Simulation summary

amorphous Si70La16Mg14 oxynitride with 61% N
functional: r2SCAN with HSE06's shift
remark: a learned potential made the glass
refractive index at 633 nm: 1.959

amorphous Zr₁₄.₉Sc₁₀Ta₆.₂Y₃.₅O₆₅.₅
functional: r2SCAN+rVV10
remark: a learned potential made the glass
mass per unit volume: 5.580 g cm⁻³
modulus of elasticity in tension: 116 GPa
mean coordination of the cations: 6.19
mean nearest-neighbour bond distance: 2.114 Å
per-atom formation energy: -3.59 eV per atom

amorphous As31In17Te29Se23
functional: r2SCAN with HSE06's shift
remark: a learned potential made the glass; this method failed a lab check: Tauc gap, between like materials
calculated Tauc bandgap Eg: 0.945 eV

amorphous In₂₅.₉Si₉.₉Al₂.₃O₆₂
functional: r2SCAN+rVV10
remark: a learned potential made the glass
mass per unit volume: 5.520 g cm⁻³
modulus of elasticity in tension: 90.8 GPa
mean coordination of the cations: 5.10
mean nearest-neighbour bond distance: 2.030 Å
per-atom formation energy: -2.20 eV per atom